Computed values

When MgAuPd2 (P4/mmm) is calculated with rVV10, the ΔEf is -0.5 eV/atom. We ran BLYP on rhombohedral AgTaO₃ (silver tantalate) (R3̄) (remark: doubtful: it includes the strain energy of another functional's geometry) and found that its ΔEf is -2.2 eV/atom. We ran vdW-DF2 on orthorhombic intermetallic La₂PtCuZn₄ (Amm2) and found that its ΔEf is -0.6 eV/atom. When hexagonal yttrium lithium aluminum germanide (Y₃LiAl₃Ge₂) (P6̄2m) is calculated with HSE06, the ΔEf is -0.7 eV/atom.